1. MoWS4 [P-6m2], +0.5% biaxial strain parallel to (0001): PBE+D3(BJ) mean atomic volume 17.5 A^3/atom
2. Sb [Im-3m]: SCAN mean density of states in a window of roughly ±0.2 eV centred on E_F 0.580 states/eV per atom, mean Fermi velocity ⟨v_F⟩ 14.91 10⁵ m/s